Calculated properties

| compound | space group | case | functional | γ_surf [J/m²] |
|---|---|---|---|---|
| osmium silicide OsSi2 | Cmce | (211) surface plane | r2SCAN+rVV10 | 2.4 |
| ZrPdGa2 | Pnma | (103) surface | DFT (r2SCAN) | 1.7 |
| ZrSrGeO5 | C2/c | (100) surface plane | DFT (r2SCAN) | 0.7 |
| MgAg6Zn6 intermetallic | Immm | (001) surface plane | DFT (r2SCAN) | 1.0 |
| La4Pd3Cu intermetallic | Pmm2 | (112) surface plane | DFT (LDA) | 1.1 |
| titanium molybdenum silicide Ti4Mo2Si5 | Ibam | (121) surface plane | DFT (r2SCAN) | 2.2 |
| Heusler InPd2Lu | - | (211) surface plane | DFT (r2SCAN) | 1.4 |
| HfRe2 intermetallic | P63/mmc | (20-23) surface plane | DFT (r2SCAN) | 3.2 |